Computed values

TiOs2Be (space group Fm-3m); DFT (PBEsol); crystal density 14.19 g/cm³; energy relative to the most stable decomposition products 257 meV/atom; density of states at the Fermi energy 1.05 per eV per atom
monoclinic TiScN₂ (space group C2/m); r2SCAN meta-GGA; crystal density 4.86 g/cm³; energy relative to the most stable decomposition products 14 meV/atom; cohesive energy E_c 6.62 eV per atom; density of states at the Fermi energy 0.27 per eV per atom
tetragonal SnPd₅Ge₂ (space group I4/mcm); r2SCAN meta-GGA; crystal density 10.47 g/cm³; energy relative to the most stable decomposition products 95 meV/atom; cohesive energy E_c 4.36 eV per atom; density of states at the Fermi energy 0.27 per eV per atom
rhombohedral Bi₅SnPbLi₂Sb (space group R3m); r2SCAN+rVV10; crystal density 8.12 g/cm³; energy relative to the most stable decomposition products 43 meV/atom; cohesive energy E_c 2.69 eV per atom; density of states at the Fermi energy 0.066 per eV per atom
Bi2Ge4Se5S2 (space group Cm); r2SCAN+D4; crystal density 6.04 g/cm³; energy relative to the most stable decomposition products 58 meV/atom
monoclinic VTlTeO₆ (space group Cc); r2SCAN+U; crystal density 6.33 g/cm³; energy relative to the most stable decomposition products -9 meV/atom
Cs2AgNbSe4 (space group Fddd); r2SCAN+rVV10; crystal density 4.71 g/cm³; energy relative to the most stable decomposition products -24 meV/atom; cohesive energy E_c 3.91 eV per atom
triclinic hafnium titanate (space group P-1); r2SCAN+rVV10; crystal density 7.48 g/cm³; energy relative to the most stable decomposition products 12 meV/atom; cohesive energy E_c 7.44 eV per atom [experiment: HfTiO4 (Pbcn): density 7.21 g/cm³]
hexagonal ThIn₂F₆ (space group P-62m); r2SCAN meta-GGA; crystal density 6.15 g/cm³; energy relative to the most stable decomposition products 74 meV/atom; cohesive energy E_c 5.01 eV per atom
cubic WThN₃ (space group Pm-3m); r2SCAN meta-GGA; crystal density 12.13 g/cm³; energy relative to the most stable decomposition products 103 meV/atom; cohesive energy E_c 6.87 eV per atom; density of states at the Fermi energy 0.22 per eV per atom
monoclinic AlHgMgAgO₄ (space group P2/m); r2SCAN+rVV10; crystal density 7.49 g/cm³; energy relative to the most stable decomposition products 15 meV/atom; cohesive energy E_c 4.57 eV per atom
orthorhombic Nb₃Li (space group Cmme); DFT (PBEsol); crystal density 6.68 g/cm³; energy relative to the most stable decomposition products 49 meV/atom; density of states at the Fermi energy 1.11 per eV per atom